{"formula": "MnP-type PdGe", "sg": "Pnma, No. 62", "case": "(0 0 1)-oriented surface, 6.2 Å slab", "xc": "DFT (PBEsol)", "workfunction [eV]": 4.41}
{"formula": "PtAgCuZn", "sg": "Pmm2, No. 25", "case": "(1 1 0)-oriented surface, 4.5 Å slab", "xc": "optB86b-vdW", "remark": "doubtful: the k-mesh, or the interpolation on it, may be too coarse", "workfunction [eV]": 5.00}
{"formula": "Ni3S2", "sg": "R32, No. 155", "case": "(10-11)-oriented surface, 12.2 Å slab", "xc": "r²SCAN+rVV10", "workfunction [eV]": 4.73}
{"formula": "PdNiGeSi", "sg": "P21/m, No. 11", "case": "(0 1 0)-oriented surface, 3.4 Å slab", "xc": "DFT (PBE)", "workfunction [eV]": 4.45}
{"formula": "PtCu3", "sg": "P2/m, No. 10", "case": "(1 0 0)-oriented surface, 12.6 Å slab", "xc": "DFT (PBEsol)", "workfunction [eV]": 4.80}
{"formula": "NiCu6", "case": "(001)-cut slab, slab thickness ca. 8 Å, Miller indices {311} in the underlying cubic lattice, Ag substitution at the outermost Cu positions", "xc": "DFT (PBEsol)", "workfunction [eV]": 4.49}
{"formula": "nickeline (NiAs)", "case": "(11-20)-oriented surface, 3.6 Å slab", "xc": "revPBE+SOC", "workfunction [eV]": 4.52}
{"formula": "Sc5N4P", "sg": "I4/m, No. 87", "case": "(0 0 1)-oriented surface, 7.1 Å slab", "xc": "DFT (PBE)", "workfunction [eV]": 3.85}